PBEsol (partly with r²SCAN force constants) + T-matrix and Boltzmann transport gives lanthanum on the silicon site (La_Si) in 4H-silicon carbide (4H, Si(k) site, q = -1, free-carrier scattering neglected, directionally averaged) (remark: the same calculation in r2SCAN missed its lab check on dopants that give free carriers; the defect's scattering is probably a little low; from a small supercell, whose images affect the defect strongly) a k_L (300 K, defect conc. 1e17 cm⁻³) of 421 W/m-K, a κ_ph (T = 300 K, n_def = 1 × 10¹⁸ cm⁻³) of 394 W/m-K, a lattice thermal conductivity at room temperature for a defect concentration of 1 × 10¹⁹ cm⁻³ of 288 W/m-K and a lattice thermal conductivity (LTC) with 1 × 10^20 defects/cm^3 at room temperature of 121 W/m-K.
r²SCAN + T-matrix and Boltzmann transport gives silicon on the aluminum site (Si_Al) in corundum (alumina) (-1 charge state, 1 × 10²⁰ defects per cm³, excluding phonon scattering by free carriers) (remark: this method missed its lab check on dopants that give free carriers; the defect's scattering is probably a little low) a lattice thermal conductivity perpendicular to the c axis at room temperature of 28.4 W/m-K and a κ_L ∥ c at room temperature of 28.5 W/m-K.
r²SCAN + T-matrix and Boltzmann transport gives yttrium on the indium site (Y_In) in zincblende indium phosphide (uncharged) (remark: this method missed its lab check) a k_L (300 K, defect conc. 1e17 cm⁻³) of 64.0 W/m-K, a κ_ph (T = 300 K, n_def = 1 × 10¹⁸ cm⁻³) of 61.8 W/m-K, a lattice thermal conductivity at room temperature for a defect concentration of 1 × 10¹⁹ cm⁻³ of 49.4 W/m-K, a lattice thermal conductivity (LTC) with 1 × 10^20 defects/cm^3 at room temperature of 27.5 W/m-K and a phonon thermal conductivity at room temperature and a defect density of 1 × 10²¹ cm⁻³ of 12.6 W/m-K.
HSE06 (partly with r²SCAN force constants) + T-matrix and Boltzmann transport gives a vacancy on O's site in β-gallium oxide (orientation-averaged, +2 charge state, three-coordinate oxygen site bonded to two octahedral gallium atoms, without scattering by free carriers) (remark: the same calculation in r2SCAN missed its lab check on dopants that give free carriers; the defect's scattering is probably a little low; a lower structure may have been missed; this charge state may not be the stable one) a k_L (300 K, defect conc. 1e17 cm⁻³) of 16.2 W/m-K, a κ_ph (T = 300 K, n_def = 1 × 10¹⁸ cm⁻³) of 16.1 W/m-K, a lattice thermal conductivity at room temperature for a defect concentration of 1 × 10¹⁹ cm⁻³ of 15.4 W/m-K, a lattice thermal conductivity (LTC) with 1 × 10^20 defects/cm^3 at room temperature of 11.6 W/m-K and a phonon thermal conductivity at room temperature and a defect density of 1 × 10²¹ cm⁻³ of 5.64 W/m-K.
r²SCAN + T-matrix and Boltzmann transport gives bismuth on the arsenic site (Bi_As) in zincblende gallium arsenide (F-43m, No. 216) (1 × 10²⁰ neutral defects per cubic centimeter) (remark: this method missed its lab check) a κ_L (300 K, defect mass perturbation only) of 26.1 W/m-K and a lattice thermal conductivity κ_L at room temperature including only the force-constant perturbation of the defect of 36.3 W/m-K.
HSE06 (partly with r²SCAN force constants) + T-matrix and Boltzmann transport gives a zinc substitutional (Zn_C) in cubic diamond (carbon) (q = +1, 3 unpaired spins, without phonon-carrier scattering) (remark: the same calculation in r2SCAN missed its lab check on dopants that give free carriers; leaves out scattering by the defect's spin or reorientation; rough, as it's largely extrapolated to long waves; from a small supercell, whose images affect the defect strongly) a phonon thermal conductivity at room temperature and a defect density of 1 × 10²¹ cm⁻³ of 184 W/m-K.
PBEsol (partly with r²SCAN force constants) + T-matrix and Boltzmann transport predicts that a bromine substitutional (Br_Si) in c-silicon (+1 charge state, 1 × 10²⁰ defects per cm³, excluding phonon scattering by free carriers) (remark: the same calculation in r2SCAN missed its lab check on dopants that give free carriers; rough, as its electronic state depends on the k-points) has a κ_L (300 K, defect mass perturbation only) of 82.3 W/m-K and a lattice thermal conductivity κ_L at room temperature including only the force-constant perturbation of the defect of 60.9 W/m-K.
HSE06 (partly with r²SCAN force constants) + T-matrix and Boltzmann transport predicts that a vacancy on O's site in ZnInGaO4 (indium gallium zinc oxide) (R3m, No. 160) (ordered structure, O site coordinated by 1 Ga and 3 Zn, neutral charge state, defect concentration 1×10²⁰ cm⁻³) (remark: the same calculation in r2SCAN missed its lab check; the real, disordered material conducts heat much less well; a lower structure may have been missed; this charge state may not be the stable one) has a lattice thermal conductivity perpendicular to the c axis at room temperature of 21.7 W/m-K and a κ_L ∥ c at room temperature of 15.7 W/m-K.
r²SCAN + T-matrix and Boltzmann transport gives zinc on the silicon site (Zn_Si) in zincblende Ge0.5Si0.5 (ordered structure, -2 charge state, electron-phonon scattering neglected) (remark: this method missed its lab check on dopants that give free carriers; the real, disordered material conducts heat much less well) a k_L (300 K, defect conc. 1e17 cm⁻³) of 127 W/m-K, a κ_ph (T = 300 K, n_def = 1 × 10¹⁸ cm⁻³) of 124 W/m-K, a lattice thermal conductivity at room temperature for a defect concentration of 1 × 10¹⁹ cm⁻³ of 104 W/m-K, a lattice thermal conductivity (LTC) with 1 × 10^20 defects/cm^3 at room temperature of 58.9 W/m-K and a phonon thermal conductivity at room temperature and a defect density of 1 × 10²¹ cm⁻³ of 23.9 W/m-K.
PBEsol (partly with r²SCAN force constants) + T-matrix and Boltzmann transport predicts that yttrium on the zinc site (Y_Zn) in zincite (zinc oxide) (q = +1, w/o free-carrier scattering, directional avg.) (remark: the same calculation in r2SCAN missed its lab check on dopants that give free carriers; the defect's scattering is probably a little low) has a k_L (300 K, defect conc. 1e17 cm⁻³) of 46.3 W/m-K, a κ_ph (T = 300 K, n_def = 1 × 10¹⁸ cm⁻³) of 45.8 W/m-K, a lattice thermal conductivity at room temperature for a defect concentration of 1 × 10¹⁹ cm⁻³ of 42.6 W/m-K, a lattice thermal conductivity (LTC) with 1 × 10^20 defects/cm^3 at room temperature of 31.3 W/m-K and a phonon thermal conductivity at room temperature and a defect density of 1 × 10²¹ cm⁻³ of 14.4 W/m-K.
r²SCAN + T-matrix and Boltzmann transport predicts that P on N's site in wurtzite AlN (P63mc) (neutral, 1e20 defects/cm³) (remark: this method missed its lab check) has a lattice thermal conductivity perpendicular to the c axis at room temperature of 191 W/m-K and a κ_L ∥ c at room temperature of 182 W/m-K.
r²SCAN + T-matrix and Boltzmann transport predicts that fluorine on the phosphorus site (F_P) in zincblende boron phosphide (F-43m, No. 216) (neutral charge state, relaxed off-site F, defect density 1e20 cm^-3) (remark: this method missed its lab check) has a κ_lat at room temperature with boundary scattering (L = 20 nm) of 24.3 W/m-K, a κ_lat at room temperature with boundary scattering (L = 100 nm) of 48.0 W/m-K and a κ_lat at room temperature with boundary scattering (L = 1000 nm) of 76.7 W/m-K.
r²SCAN + T-matrix and Boltzmann transport predicts that iridium on the gallium site (Ir_Ga) in wurtzite gallium nitride (P63mc, No. 186) (+2 charge state, 1 × 10²⁰ defects per cm³, excluding phonon scattering by free carriers) (remark: this method missed its lab check on dopants that give free carriers; the defect's scattering is probably a little low) has a lattice thermal conductivity perpendicular to the c axis at room temperature of 86.2 W/m-K and a κ_L ∥ c at room temperature of 82.1 W/m-K.